[rev-vdW-DF2] O adatom on the Ir(111) surface with an initial CO areal density of 7.8 nm⁻², A = 1.03 nm²: net Bader charge on the adsorbate = -0.77 e, work function change on adsorption = 0.02 eV, highest harmonic wavenumber of the adsorbate = 498 cm-1
[rev-vdW-DF2] SiH3 on N(CH3)2-precovered Mo(321) (3.6 N(CH3)2/nm²), A = 1.11 nm² (remark: an adsorbed state may be short-lived): net Bader charge on the adsorbate = -0.71 e, work function change on adsorption = 0.08 eV, highest harmonic wavenumber of the adsorbate = 2024 cm-1
[rev-vdW-DF2] CH3CH(CH2)CH3 surface species on a NiAl(100) slab with aluminum termination: net Bader charge on the adsorbate = -0.81 e, work function change on adsorption (one adsorbate per 1.0 nm²) = -0.27 eV, highest harmonic wavenumber of the adsorbate = 2997 cm-1
[rev-vdW-DF2] SiH3SiH2(ad) on a Rh(211) slab preloaded with 1.7 acac ligands per nm², 1.78 nm² cell, acac: acetylacetonate: net Bader charge on the adsorbate = 0.35 e, work function change on adsorption = 0.03 eV, highest harmonic wavenumber of the adsorbate = 2185 cm-1
[rev-vdW-DF2] SiHI2* on (CH3)3CN-precovered Si-terminated t-MoSi2(112) (2.4 (CH3)3CN per nm²), A = 1.65 nm²: net Bader charge on the adsorbate = -0.32 e, work function change on adsorption = 0.31 eV, highest harmonic wavenumber of the adsorbate = 2115 cm-1